Computed values

At the r2SCAN+rVV10 level, the reaction Zr-O-H* + InMe3 → Zr-O-InMe2* + CH4 (next cycle's ligand exchange; following O-H* + ZrCl4 → O-ZrCl3* + HCl and then O-ZrCl3* + H2O → O-ZrCl2(OH)* + HCl and then O-ZrCl2(OH)* + H2O → O-ZrCl(OH)2* + HCl and then O-ZrCl(OH)2* + H2O → O-Zr(OH)3* + HCl; the grafted Zr is bonded to one O and one OH of the surface) on α-cristobalite SiO2(101) with a single-silanol density of 4.9 nm⁻² (lateral cell size 1.63 nm²) shows a TS bond length of the new H-C bond of 1.52 angstrom, a TS bond length of the new In-O bond of 3.16 angstrom, a saddle-point distance R(O···H) of the bond broken in the reaction of 1.13 angstrom, a saddle-point distance R(In···C) of the bond broken in the reaction of 2.38 angstrom and a lower bound on the magnitude of the TS imaginary frequency of 595 1/cm.